Calculated properties

compound; symmetry; system; functional; remark; result
clean monoclinic ZrO2(-111) surface; -; Cl atom (bonded to 2 Zr of the surface) of the adsorbed product of the step TiCl3* → TiCl2* + Cl* (earlier: TiCl4 dissociates at its bond to Cl), adsorbed at a surface density of 0.75 × 10¹⁴ per cm²; PBEsol ΔSCF on r²SCAN+rVV10 geometries; "not checked against measurements; the product may have lower forms"; core-level Cl 2p3/2 binding-energy shift (relative to Cl bonded to Ti in gaseous TiCl4) -2.79 eV
beta-silicon nitride; -; P_Si-Hf_Si complex, charge +1, atom: P with 4 N at 1.60 to 1.66 Å, part of the defect; r²SCAN ΔSCF; such values missed their lab check, which had only other elements; "core-level P 2p binding-energy shift (relative to P on Si's site at charge +1) -0.24 eV; initial-state part of the P 2p shift (relative to P on Si's site at charge +1) -0.26 eV; final-state (screening) part of the P 2p shift (relative to P on Si's site at charge +1) 0.02 eV"
RuSi; Pm-3m; Zn migration by the vacancy mechanism, on Ru's site, paired with a vacancy of Ru; r2SCAN; -; "Bader charge of Zn (at the transition state) 0.33 e; magnetic moment of Zn (at the transition state) 0 μB; relaxation volume (at the transition state) 6.0 Å³; shortest Zn-Si distance (at the transition state) 2.57 Å; shortest Zn-Ru distance (at the transition state) 2.77 Å"
a-In-Zn-O (In:Zn = 2:1) containing an H_i defect; -; independent structural model 2 with 168 atoms; r²SCAN + transition-state theory; "a learned potential made the glass; the activation energy is too high, to judge by measurements"; log10 of the diffusivity's Arrhenius prefactor in cm²/s (charge +1, 100 to 400 °C) -0.9
(110) MgF2; -; ligand transfer F* + SnCl4 → Cl* + SnFCl3, which hands Cl to a top Mg atom (originally bonded to 5 F), 1.58 nm² slab cell; ωB97M-V//r²SCAN+rVV10; not checked against measurements; "adsorption energy before reaction (negative if bound) -1.29 eV; reaction energy (from the separated reactants to the adsorbed products, before desorption) -0.92 eV; reaction energy (from the separated reactants to the separated products, in the surface's lowest form found) 1.17 eV"
non-crystalline Ru50Zr50; -; rapidly cooled from the liquid state; PBEsol; a learned potential made the glass; density 9.01 g/cm³
amorphous ternary oxide containing indium and zinc in a mole ratio of 1 to 2; -; "Zn atom (bonded to 4 O; 3.99 Å from the defect) at an O vacancy holding two H (charge +2; as one H on metal and a hydroxyl; the missing O was bonded to 2 In and 1 Zn; nearest metals Zn at 1.9 Å, In at 2.0 Å, In at 2.0 Å, In at 3.2 Å and Zn at 3.9 Å)"; LAK on r²SCAN geometries; "such values missed their lab check; a learned potential made the glass"; quadrupole coupling C_Q of ⁶⁷Zn 21.0 MHz
rutile GeO2 (P42/mnm) with Nb on 2.08% of the Ge sites (7.5×10²⁰ cm⁻³); -; periodic array of neutral dopants, at the undoped r2SCAN lattice, no spin-orbit coupling; TASK on r²SCAN geometries; not checked against measurements; "magnetic moment per dopant 1 μB; magnetic moment on Nb 0.82 μB; magnetic moment on Nb's neighbors -0.12 μB"
H interstitial close to the Si(110)/SiO2 interface; -; position 3.0 Å into a-SiO2 from interface 2, 1 O nearest neighbours at charge +1, 1 Si nearest neighbours at charge -1, EF at the top of the Si valence band, chemical potential set by H2 molecules; HISS; "one site in one model; not checked against measurements"; formation energy (charge +1) 0.25 eV
(101) surface of α-cristobalite SiO2 with 4.9 Q³ silanols per nm²; -; "reaction O-AlMe2* + AcOH → O-AlMe(OAc)* + CH4 (co-reactant's ligand exchange; following O-H* + AlMe3 → O-AlMe2* + CH4; the grafted Al is bonded to one O and one OH of the surface), A_cell = 1.63 nm²"; RPBE//r²SCAN+rVV10; not checked against measurements; "reaction energy (from the separated reactants to the separated products) -1.69 eV; reaction energy (from the separated reactants to the separated products, at the best site found) -1.64 eV; reaction energy (from the separated reactants to the adsorbed products, before desorption) -1.56 eV; desorption energy of the gaseous product -0.12 eV"
the gas-phase dissociative ionization e⁻ + AlH2(SMe) → AlH2 + SMe⁺ (rearranged) + 2 e⁻; -; -; PBE0-D3(BJ)//ωB97X-D3(BJ); not checked against measurements; thermochemical threshold energy at 0 K 11.76 eV
HfS2 (P-3m1) with 5.56% of the S sites occupied by As (1.7×10²¹ cm⁻³); -; neutral dopants periodically arranged in the layered bulk, cell fixed to the undoped r2SCAN+rVV10 one, spin-orbit interaction omitted; HSE06 on r²SCAN+rVV10 geometries; "not checked against measurements; one dopant per cell can't show mixed charge states"; number of free carriers per dopant in the host's bands 0.00